Computed values

Q: What does PBEsol give for a (001)-oriented surface of scheelite-type calcium molybdenum oxide [No. 88] (d_slab = 8.5 Å)?
A: The E_vac − E_VBM is 7.43 eV.

Q: What does N12-SX give for a slab model of the (101̄0) surface of Cd₂MgS₃ (≈10-Å-thick layer, film plane {211} in the underlying cubic frame, outermost Cd exchanged for Hg)?
A: The electron affinity χ is 4.56 eV.

Q: What does r²SCAN+D4 give for P_S (site 2 of 2) in GaIn₅Se₄S₂ [No. 156] (1/6 substitution)?
A: The substitution energy E_sub is 2.07 eV.

Task: estimate the PET-OMAD-S (machine-learned potential) result for In₅HfLu₂ [No. 65].
Answer: S-wave velocity of the polycrystalline material 1.722 km/s and θ_D from the mean sound velocity 202.4 K

Q: What does PET-OMat-S (machine-learned potential) give for Hg₅CdS₂Se₂Te₂ [No. 5]?
A: The formation energy is -0.22 eV per atom.

Task: estimate the WC result for NbCa₂N₃ [No. 15] (remark: doubtful: it includes the strain energy of another functional's geometry).
Answer: formation energy -1.29 eV per atom

Q: What does HSE06 give for Ge_As (site 1 of 2) in Al₇P₅As₂ [No. 160] (1/8 substitution)?
A: The calculated occupied-unoccupied gap is 0.000 eV.

Q: What does PBEsol give for a neutral Co-on-Ag antisite in CoAgAl2 [Fm-3m] (32-atom cell, from the pure elements)?
A: The E_form is -1.53 eV.